* NaAgClBr (R3m), (11-20) surface, 6.1 Å film: DFT-PBEsol EA 2.80 eV
* MgNiH2 (P4/mmm), neutral Mg vacancy, under +1% of biaxial strain in the (001) plane (on the ordered crystal's own axes), 32-atom cell: DFT-PBEsol electronic DOS in a window of about ±0.4 eV centered on the Fermi energy 0.178 states/eV per atom